Task: estimate the r2SCAN result for the fcc Rh(001)/Rh(001) interface with 15.6 × 10¹⁴ O atoms/cm² between the two sides (stack given from the bottom upwards, close-packed rows aligned) (remark: an idealized interface).
Answer: oxygen net Bader charge per unit area -13.6 e/nm²

Task: estimate the r2SCAN + transition-state theory result for oxygen vacancy in amorphous In–Ga–Zn–O (In:Ga:Zn = 2:3:1) (structure 8, 174 atoms per cell) (remark: a learned potential made the glass; not checked against measurements; corrected for the glass's own relaxation).
Answer: log₁₀(D / cm² s⁻¹) in charge state +2 at 100 °C -17.7, log₁₀(D / cm² s⁻¹) in charge state +2 at 200 °C -14.4, log₁₀(D / cm² s⁻¹) in charge state +2 at 300 °C -12.3 and log₁₀(D / cm² s⁻¹) in charge state +2 at 400 °C -10.8

Task: estimate the scalar-relativistic LDA result for an isolated neutral Nb–Bi atom pair (lowest-lying state found, measured from the free-atom dissociation limit) (remark: not checked against measurements; lacks spin-orbit coupling, which matters here).
Answer: interatomic potential energy U(r) at r = 1.1 Å 193.4 eV, interatomic potential energy U(r) at r = 1.2 Å 129.0 eV, interatomic potential energy U(r) at r = 1.3 Å 86.77 eV, interatomic potential energy U(r) at r = 1.4 Å 58.17 eV, interatomic potential energy U(r) at r = 1.5 Å 38.55 eV and interatomic potential energy U(r) at r = 1.6 Å 24.80 eV

Q: What does RPBE give for cubic ZrN (remark: not checked against measurements)?
A: The areal ballistic conductance for transport normal to the (001) plane is 1.04 ×10¹⁵ S/m², the areal ballistic conductance for transport normal to the (110) plane is 1.12 ×10¹⁵ S/m², the areal ballistic conductance for transport normal to the (111) plane is 1.15 ×10¹⁵ S/m² and the direction-averaged specific Sharvin conductance is 1.11 ×10¹⁵ S/m².